formula	space group	case	method	remark	result
barium hydride chloride (BaHCl)	#129	(100) facet, t_film = 4.4 Å	GGA-PBE	-	film thickness (nucleus to nucleus) 2.846 Å; shortest interatomic distance d_min 2.567 Å
Cl4 H2 Mg3 (100)	#139	t_film = 7.3 Å	GGA-PBEsol	-	film thickness (nucleus to nucleus) 7.532 Å; shortest interatomic distance d_min 1.810 Å
H3 La4 N3 (100)	#10	t_film = 18.0 Å	GGA-PBEsol	-	film thickness (nucleus to nucleus) 16.33 Å; shortest interatomic distance d_min 2.160 Å
AlH3	Pnnm	(010) surface, 7.4 Å film	GGA-PBE	-	film thickness (nucleus to nucleus) 7.869 Å; shortest interatomic distance d_min 1.587 Å
mercury(II) telluride (HgTe)	#154	(10-10) facet, t_film = 6.8 Å	GGA-PBE	-	film thickness (nucleus to nucleus) 4.472 Å; shortest interatomic distance d_min 2.683 Å
C2 Si1 Zr1 (11-20)	#186	t_film = 6.6 Å	GGA-PBEsol	-	film thickness (nucleus to nucleus) 5.209 Å
Hg3 Li1 (0001)	#194	t_film = 7.2 Å	r²SCAN	-	film thickness (nucleus to nucleus) 5.166 Å
diaspore (HAlO2)	-	(010) facet, t_film = 7.1 Å	GGA-PBEsol	-	film thickness (nucleus to nucleus) 6.206 Å; shortest interatomic distance d_min 1.018 Å
stishovite (SiO2)	P42/mnm	(001) surface, 5.4 Å film	GGA-PBE	doubtful	film thickness (nucleus to nucleus) 6.154 Å
TiMoNH	R3m	(11-20) surface, 4.4 Å film	GGA-PBE	-	film thickness (nucleus to nucleus) 2.962 Å; shortest interatomic distance d_min 1.894 Å
silver hydrogen difluoride (AgHF2)	#166	(10-10) facet, t_film = 5.6 Å	GGA-PBE	-	film thickness (nucleus to nucleus) 4.235 Å; shortest interatomic distance d_min 0.981 Å
ordered Cs0.5Rb0.5H (11-20)	#166	t_film = 6.4 Å	GGA-PBEsol	-	film thickness (nucleus to nucleus) 4.358 Å; shortest interatomic distance d_min 2.900 Å
S1 Sb2 Te2 (010)	#12	t_film = 4.1 Å	GGA-PBE	doubtful: the cells may differ in a second way, such as a distortion that only some of them made, so their differences needn't come from the stated change	film thickness (nucleus to nucleus) 3.781 Å
CaHF	F-43m	(110) surface, 11.5 Å film	GGA-PBEsol	-	film thickness (nucleus to nucleus) 9.708 Å; shortest interatomic distance d_min 2.219 Å
NaMnH4	Cmmm	(010) surface, 10.2 Å film	GGA-PBEsol	-	film thickness (nucleus to nucleus) 9.163 Å; shortest interatomic distance d_min 1.621 Å
N2 Ta1 W1 (11-20)	#156	t_film = 7.6 Å	GGA-PBEsol	-	film thickness (nucleus to nucleus) 6.664 Å
NaCl-type sodium hydride (110)	-	t_film = 8.5 Å	GGA-PBE	-	film thickness (nucleus to nucleus) 6.680 Å; shortest interatomic distance d_min 2.300 Å
KH2N	P42/ncm	(100) surface, 9.9 Å film	r²SCAN	-	film thickness (nucleus to nucleus) 10.61 Å; shortest interatomic distance d_min 1.026 Å
calcium dihydride (CaH2)	#225	(110) facet, t_film = 11.4 Å	GGA-PBEsol	-	film thickness (nucleus to nucleus) 9.522 Å; shortest interatomic distance d_min 2.227 Å
delta-titanium(II) hydride (110)	-	t_film = 6.2 Å	GGA-PBEsol	-	film thickness (nucleus to nucleus) 4.871 Å; shortest interatomic distance d_min 1.778 Å
H4 Li4 Rh1 (001)	#87	t_film = 8.0 Å	GGA-PBEsol	-	film thickness (nucleus to nucleus) 6.018 Å; shortest interatomic distance d_min 1.699 Å
trigonal Te	P3121	(0001) surface, 5.9 Å film	GGA-PBE	-	film thickness (nucleus to nucleus) 3.394 Å
rock-salt BaO	Fm-3m	(110) surface, 11.7 Å film	GGA-PBEsol	-	film thickness (nucleus to nucleus) 9.767 Å; shortest interatomic distance d_min 2.508 Å
alpha-HGaO2	Pnma	(010) surface, 4.5 Å film	GGA-PBEsol	-	film thickness (nucleus to nucleus) 5.312 Å; shortest interatomic distance d_min 0.996 Å
F4 In1 Ti1 (110)	#215	t_film = 7.2 Å	GGA-PBEsol	doubtful	film thickness (nucleus to nucleus) 5.876 Å
ordered GaAs0.6Sb0.4 (100)	#5	t_film = 9.4 Å	GGA-PBE	doubtful	film thickness (nucleus to nucleus) 8.673 Å
BaTlSiH	P3m1	(11-20) surface, 4.5 Å film	GGA-PBEsol	-	film thickness (nucleus to nucleus) 3.318 Å; shortest interatomic distance d_min 1.916 Å
H1 In1 O2 (100)	#31	t_film = 4.9 Å	GGA-PBEsol	-	film thickness (nucleus to nucleus) 3.541 Å; shortest interatomic distance d_min 1.052 Å
Ca2NH	P-3m1	(10-10) surface, 9.0 Å film	GGA-PBEsol	doubtful	film thickness (nucleus to nucleus) 6.987 Å
Li3Ga2	R-3m	(0001) surface, 13.8 Å film	GGA-PBEsol	-	film thickness (nucleus to nucleus) 12.55 Å; shortest interatomic distance d_min 2.558 Å
NbH	I4/mmm	(001) surface, 7.9 Å film	GGA-PBEsol	-	film thickness (nucleus to nucleus) 6.102 Å; shortest interatomic distance d_min 1.869 Å
NaCl-type ytterbium(II) sulfide (001)	-	t_film = 11.3 Å	r²SCAN	-	film thickness (nucleus to nucleus) 8.459 Å